formula  symmetry  case  functional  result  expt.
monoclinic C$_2$HgN$_2$S$_2$  C2/m, #12  external pressure of 2 GPa  r2SCAN+D3(BJ)  minimum optical phonon frequency ω$_{min}$ at the Γ point (imaginary modes negative) 27.66 1/cm  -
tetragonal intermetallic TiCu$_2$Al$_2$  I4/mmm, #139  -  r²SCAN  minimum optical phonon frequency ω$_{min}$ at the Γ point (imaginary modes negative) 128.8 1/cm  -
tetragonal intermetallic Mg$_4$IrCu  I422, #97  external pressure of 7.5 GPa  HSE06  minimum optical phonon frequency ω$_{min}$ at the Γ point (imaginary modes negative) 123.5 1/cm  -
orthorhombic yttrium lutetium indium fluoride (YLuInF$_7$)  Amm2, #38  constrained to the LuScInF$_7$ lattice  PBEsol  minimum optical phonon frequency ω$_{min}$ at the Γ point (imaginary modes negative) -84.19 1/cm; relative permittivity ε$_r$ (electronic contribution, averaged over directions) 2.798; static refractive index n(0) averaged over directions 1.673  -
trigonal Cu$_2$PbSrO$_2$Se$_2$  P3m1, #156  constrained to the SrPbCu$_2$O$_2$S$_2$ lattice  rVV10  minimum optical phonon frequency ω$_{min}$ at the Γ point (imaginary modes negative) 36.66 1/cm  -
tetragonal scheelite BVO  -  under biaxial strain of +1.5% in the (110) plane  PBEsol  minimum optical phonon frequency ω$_{min}$ at the Γ point (imaginary modes negative) 50.96 1/cm; relative permittivity ε$_r$ (electronic contribution, averaged over directions) 7.096; static refractive index n(0) averaged over directions 2.664  unstrained BiVO4 (phase not stated): refractive index = 2.45 (at 670 nm, mean index)
BaCaAs2  P-6m2  -  r²SCAN  minimum optical phonon frequency ω$_{min}$ at the Γ point (imaginary modes negative) 99.62 1/cm  -
orthorhombic In$_4$PNSb$_2$  Amm2, #38  -  PBEsol  minimum optical phonon frequency ω$_{min}$ at the Γ point (imaginary modes negative) 30.02 1/cm  -